tetragonal InZnPt2Sr (I-4m2) by M06-SX → computed band-gap energy 0.00 eV
GaTaO4 (Cmmm) by DFT-LDA → minimum optical phonon frequency ω_min at the Γ point (imaginary modes negative) 103.1 cm⁻¹
cotunnite HfO2 (Pnma), (001)-plane biaxial strain: +2.4%, cell clamped out of plane by RS-DDH → computed band-gap energy 5.17 eV; vs observed: unstrained HfO2 (phase not stated): band gap = 5.5 eV (approximate)
orthorhombic Li2CsSb (Amm2) by DFT-LDA → volume 29.9 Å³/atom